Sc4As3Sb (Cmmm, orthorhombic) by PBEsol → compression modulus 87 GPa
InY5N6 (P2/m, monoclinic) by B3LYP → largest normal-mode wavenumber at the simulation cell's Brillouin-zone center 581.3 1/cm
Rh6LiSi4 (P-6m2, hexagonal) by PET-MAD-S 1.6 (machine-learned potential) → single-crystal elastic constant C44 97.34 GPa, polycrystalline Poisson's ratio ν (Hill average) 0.328, longitudinal sound velocity vl (polycrystalline) 6.009 km/s, aggregate shear-wave velocity VS 3.040 km/s, Debye temperature from elastic constants 421.9 K
InGa2BAs3P (Cm) by PET-OMAD-S (machine-learned potential) → enthalpy of formation -0.08 eV/atom
Zn3Cd2S2Se3 (Imm2, orthorhombic), uniaxial strain ε = -2.25% along [010] by MACE-MPA-0 (machine-learned potential) → strain energy per atom 2.357 meV/atom, σ (uniaxial, tension positive) -1.384 GPa
Pd7V (I4/mmm, tetragonal), uniaxial strain ε = +1% along [110] by HSE06 → calculated band gap Eg 0.00 eV
ThCdRb2Se4 (P2/m, monoclinic) by r²SCAN → electron effective mass m* 0.29 m_0
Ga2ScZr6N3 (C2/m, monoclinic) by MACE-MPA-0 (machine-learned potential) → volume per atom 16.8 Å³ per atom
CoV2C (R3m, rhombohedral) by r²SCAN → ρ 6.597 g/cm³, average nearest-neighbour interatomic distance 2.136 Å, a-axis lattice constant 2.832 Å, cell parameter along the c axis 18.79 Å, mean Co-site bond distance (CN = 12) 2.703 Å
Ba2NiGe (R3m), on the lattice of Ba2PdGe by optB86b-vdW → calculated band gap Eg 0.00 eV
CuPdO2 (C2/m, monoclinic), fixed PdAgO2 cell by PBEsol → density of states within about 0.2 eV of the Fermi energy 0.306 states/eV per atom
Ca3LaSrBa (I4/mmm, tetragonal) by HSE12s → volume per atom 48.8 Å³ per atom
ZrTaSe2Te2 (P3m1) by LAK → density of states within about 0.2 eV of the Fermi energy 0.484 states/eV per atom
orthorhombic PbCsBr3 (Pnma, orthorhombic), uniaxial strain ε = -1.6% along [010] by PET-MAD-S 1.6 (machine-learned potential) → strain energy per atom 0.601 meV/atom, σ (uniaxial, tension positive) -0.308 GPa
SnCsCl3 (I4/mcm, tetragonal) by LDA (remark: without LO-TO splitting) → ω_max(Γ) 245 1/cm
CuLa2LiO2Te2 (P-4m2, tetragonal) by PBEsol → enthalpy of formation -2.11 eV/atom
BiScS3 (R3c, rhombohedral) by BLYP → volume per atom 25.6 Å³ per atom
TiSc2N (Immm, orthorhombic) by PBEsol → enthalpy of formation -1.02 eV/atom
SrBa2H3O3Br3 (R3, rhombohedral), uniaxial strain ε = -1% along [11-20] by PBEsol (remark: without LO-TO splitting) → ω_max(Γ) 3582 1/cm
Zr2NiZn (P4/mmm) by r²SCAN → ρ 7.360 g/cm³, average nearest-neighbour interatomic distance 2.803 Å, a-axis lattice constant 3.277 Å, cell parameter along the c axis 6.439 Å, mean Ni-site bond distance (CN = 12) 2.939 Å
MgPO3 (R-3, rhombohedral) by HSE06 → calculated lowest direct band-gap energy E_dir 4.135 eV
LiIn3 (Pm-3m, cubic), fixed In3Ga cell by r2SCAN+D3(BJ)-ATM (remark: doubtful: the k-mesh, or the interpolation on it, may be too coarse) → density of states within about 0.2 eV of the Fermi energy 0.440 states/eV per atom, ⟨vF⟩ 10.92 10⁵ m/s
ZnCdAs2O7 (Cc) by HSE06 → enthalpy of formation -1.35 eV/atom
Ga4BP4Sb (R3m, rhombohedral), 6 GPa by r2SCAN+SOC → calculated band gap Eg 0.00 eV